Computed values

We ran GFN1-xTB (tight binding) on TiMoS₅ (No. 31) (at 2 GPa) and found that its V/N is 20.2 A^3/atom.

We ran PBEsol on InAlN2 (R3m) (at 6 GPa) (remark: without LO-TO splitting) and found that its highest phonon wavenumber at q = 0 (without LO–TO splitting) is 752 cm-1.

When ordered Ta₀.₅Nb₀.₅Ru (No. 123) is calculated with PET-MAD-S 1.6 (machine-learned potential) (remark: doubtful: it relaxed to a cell whose proportions differ from the given one's by over 8%), the minimum optical phonon frequency ω_min at the Γ point (imaginary modes negative) is 100.5 cm-1.

We ran PET-OMAD-S (machine-learned potential) on ordered Hf₀.₂₅Zr₀.₇₅C (No. 215) and found that its V/N is 16.0 A^3/atom.